First-principles data

## GaLi₂ScSe₄ (I4̄)
HSE06 results
remark: doubtful: it includes the strain energy of another functional's geometry
E<sub>form</sub>: -1.32 eV atom⁻¹

## silver orthotellurate (R-3)
SevenNet-0 (machine-learned potential) results
remark: doubtful: it relaxed to a cell whose proportions differ from the given one's by over 8%
E<sub>form</sub>: -0.42 eV atom⁻¹

## CaCdNH (P63mc)
r2SCAN results
E<sub>form</sub>: -0.44 eV atom⁻¹

## ordered Sc<sub>0.6</sub>Ga<sub>0.2</sub>Al<sub>0.2</sub>N (I4mm)
r2SCAN results
E<sub>form</sub>: -1.53 eV atom⁻¹

## Zn<sub>2</sub>In<sub>3</sub> (P-3m1)
LDA results
E<sub>form</sub>: 0.10 eV atom⁻¹

## ZnAu2Sn (Fm-3m)
PBEsol results
E<sub>form</sub>: -0.03 eV atom⁻¹

## ordered Cd<sub>0.8</sub>Zn<sub>0.2</sub>Se (I-4m2)
PET-OMAD-S (machine-learned potential) results
E<sub>form</sub>: -0.58 eV atom⁻¹

## BaRuFeS<sub>6</sub> (P-6m2)
r2SCAN results
E<sub>form</sub>: -0.66 eV atom⁻¹